First-principles data

According to r2SCAN+rVV10, H-covered ZrN(100) at a coverage of 4.8 H atoms/nm², starting from the clean surface (A = 0.84 nm² per surface cell) (remark: a rebuilt layer, which a real surface needn't reach; from a provisional projection) has a mean ICOHP of the intact back bonds to N before the modification (surface Zr bonded to 1 H of the added atoms) of -3.69 eV and a mean ICOHP of the intact back bonds to N after the modification (surface Zr bonded to 1 H of the added atoms) of -3.57 eV.
According to LC-ωPBE-D3(BJ)/SMD//B3LYP-D4, the aqueous cleavage of the Si-O bond of Si(C2H5)(CH3)2-OSiH3 (a cluster model of a silylated oxide or low-k film) by HF with H3O⁺ (3 further explicit waters, etchant at 1 mol/L, its parts already together, direct path with no adduct) (remark: this method missed its lab check) has a Gibbs energy of the reactant complex relative to the separated reactants (25 °C) of 27.9 kJ/mol, a Gibbs energy of the transition state relative to the separated reactants (Si-F forms, Si-O breaks and 3 H transfers, 25 °C) of 84.2 kJ/mol and a Gibbs energy of the product complex relative to the separated reactants (25 °C) of 13.4 kJ/mol.
At the PBEsol (partly with r2SCAN force constants) + T-matrix and Boltzmann transport level, a Ni-on-B substitution (Ni_B) in cubic boron arsenide (N_defect = 1e20 cm^-3, charge state +1, free-carrier scattering omitted) (remark: the same calculation in r2SCAN missed its lab check on dopants that give free carriers; rough, as its electronic state depends on the k-points; the force constants are rough; sensitive to a small gap between the defect's levels) shows a lattice thermal conductivity at 200 K of 111 W/(m K), a lattice thermal conductivity at 400 K of 79.4 W/(m K) and a lattice thermal conductivity at 600 K of 66.3 W/(m K).
At the r²SCAN level, a Zn atom (bonded to 4 O; 3.99 Å from the defect) at interstitial H (charge +1; as a hydroxyl; nearest metals In at 2.5 Å, In at 2.5 Å, In at 2.6 Å, In at 2.7 Å and In at 3.5 Å) in amorphous In-Zn oxide (In:Zn = 1:2) (remark: not checked against measurements; a learned potential made the glass; includes a lasting rearrangement of the glass; without the cell's charged background, about 0.2 eV higher per unit of positive charge; with the core hole its sign may differ) shows an initial-state Zn 1s binding-energy shift (relative to its element's mean in the defect-free film) of 0.14 eV and an initial-state Zn 1s binding-energy shift (relative to the same atom without the defect) of 0.03 eV.
According to LAK on r2SCAN geometries, an O atom (bonded to 1 In and 2 Ga at 1.87 to 2.06 Å) in amorphous In-Ga oxide (In:Ga = 1:1) (defect-free, quenched sample 6) (remark: such values missed their lab check; a learned potential made the glass) has a quadrupole coupling C_Q of ¹⁷O of 3.59 MHz.
At the ωB97M-V//ωB97X-D3(BJ) level, the silyl-transfer reaction HfCl4 + Si2Cl6 → Hf(SiCl3)Cl3 + SiCl4 in the gas phase shows a Eckart tunneling factor at the highest transition state (100 °C) of 1, a Eckart tunneling factor at the highest transition state (200 °C) of 1, a Eckart tunneling factor at the highest transition state (300 °C) of 1 and a Eckart tunneling factor at the highest transition state (400 °C) of 1.
At the LAK on r2SCAN geometries level, an O atom (bonded to 3 In; 1.67 Å from the defect) at interstitial H (charge -1; as a hydroxyl; nearest metals In at 2.5 Å, In at 2.6 Å, In at 2.7 Å, In at 2.8 Å and In at 2.9 Å) in amorphous In2O3 (remark: such values missed their lab check; a learned potential made the glass; it may ionize in a larger cell; metals trap two of the electrons, and in HSE06 such forms are almost never as stable as charge +1; includes a lasting rearrangement of the glass) shows a quadrupole coupling C_Q of ¹⁷O of 3.21 MHz.
According to PBEsol ΔSCF on r2SCAN+rVV10 geometries, a C atom (in C4F2; bonded to 2 C, and to 3 Ta of the surface) of reacted hexafluorobutadiene (split into 4 × F (on Ta) and C4F2 (on Ta)) on bare Ta(110) (coverage 0.81 per nm²) (remark: its lab check passed, but had no case like this; other products may be lower) has a core-level C 1s binding energy (from the Fermi level, calibrated to one measured line) of 283.99 eV.